Calculated properties

| compound | system | theory | remark | log₁₀ D_eff (cm² s⁻¹) at 100 °C, accounting for trapping in charge state 0, with the Fermi level at the conduction-band minimum | log₁₀ D_eff (cm² s⁻¹) at 200 °C, accounting for trapping in charge state 0, with the Fermi level at the conduction-band minimum | log₁₀ D_eff (cm² s⁻¹) at 300 °C, accounting for trapping in charge state 0, with the Fermi level at the conduction-band minimum | log₁₀ D_eff (cm² s⁻¹) at 400 °C, accounting for trapping in charge state 0, with the Fermi level at the conduction-band minimum |
|---|---|---|---|---|---|---|---|
| oxygen vacancy (V_O) in a-InGaZnO4 | independent structural model 6 with 168 atoms | DD-PBE0 + transition-state theory with r2SCAN prefactors | a learned potential made the glass; not checked against measurements | -23.5 | -18.5 | -15.2 | -12.9 |